{"formula": "Pb2ZrTiO6", "sg": "Pmm2", "case": "started as Pmm2", "xc": "PBEsol+U", "volume per atom [Å^3/atom]": 13.6}
{"formula": "Sb2Ge2Se2S3", "sg": "P3m1", "xc": "r2SCAN+rVV10", "hole effective mass mh* harmonically averaged over directions [m0]": 0.175}
{"formula": "B2 TiPt", "sg": "Pm-3m", "xc": "AM05", "calculated bandgap energy [eV]": 0.00}
{"formula": "chalcopyrite CuInSe2", "case": "+1.5% uniaxial strain parallel to [110]", "xc": "DFT-PBE", "average Poisson strain [%]": -0.472}